DFT results

Compound & System & Method & Remark & Result \\
\hline
freestanding Hf0.5Zr0.5O2 membrane with (112) faces and 8 cation layers, derived from the tetragonal P42/nmc polymorph & indexed on a 3.6 × 3.6 × 5.2 Å cell, Hf and Zr in alternate planes, with 1 × (O added as a peroxide) on each face per 37 Å² cell & r2SCAN+rVV10 & not checked against measurements & interlayer relaxation between cation layers 1 and 2 relative to the bulk (numbered from the surface, averaged over both faces) -14.1 %; interlayer relaxation between cation layers 2 and 3 relative to the bulk (numbered from the surface, averaged over both faces) 6.0 %; interlayer relaxation between cation layers 3 and 4 relative to the bulk (numbered from the surface, averaged over both faces) 3.1 %; interlayer relaxation between cation layers 4 and 5 relative to the bulk (numbered from the surface, averaged over both faces) -3.7 % \\
free-standing (100) slab of antipolar orthorhombic (Pbca) HfO2 with 6 cation layers & indexed on a 10.0 × 5.2 × 5.0 Å cell, bare & r2SCAN+rVV10 & this method missed its lab check & interlayer relaxation between cation layers 1 and 2 relative to the bulk (numbered from the surface, averaged over both faces) -2.2 %; interlayer relaxation between cation layers 2 and 3 relative to the bulk (numbered from the surface, averaged over both faces) 0.2 %; interlayer relaxation between cation layers 3 and 4 relative to the bulk (numbered from the surface, averaged over both faces) -0.1 % \\
unsupported (110) nanosheet comprising 16 cationic layers of m-ZrO2 (P21/c) & bare & r2SCAN+rVV10 & this method missed its lab check & interlayer relaxation between cation layers 1 and 2 relative to the bulk (numbered from the surface, averaged over both faces) -16.3 %; interlayer relaxation between cation layers 2 and 3 relative to the bulk (numbered from the surface, averaged over both faces) 7.2 %; interlayer relaxation between cation layers 3 and 4 relative to the bulk (numbered from the surface, averaged over both faces) -4.4 %; interlayer relaxation between cation layers 4 and 5 relative to the bulk (numbered from the surface, averaged over both faces) 1.7 %; interlayer relaxation between cation layers 5 and 6 relative to the bulk (numbered from the surface, averaged over both faces) -1.1 %; interlayer relaxation between cation layers 6 and 7 relative to the bulk (numbered from the surface, averaged over both faces) 0.4 % \\